Calculated properties

Formula & System & Theory & Remark & Q_Bader of Al (ground state) [e] & Q_Bader of Al (final state, incl. core-hole charge) [e] \\
\hline
amorphous Al2O3 surface at a coverage of 7.2 OH per nm² & surface Al atom (bonded to 4 O, and to O of the adsorbate; 2.4 Å below the adsorbate-free surface's top heavy atom) beside reacted atomic O (turned into HO2 (with OH from the slab, on Al)), surface coverage 0.90 nm⁻² & r²SCAN on r²SCAN+rVV10 geometries & one small patch, and a learned potential made the glass; the surface is metastable, as it has a lower form; other products may be lower & 2.50 & 2.93 \\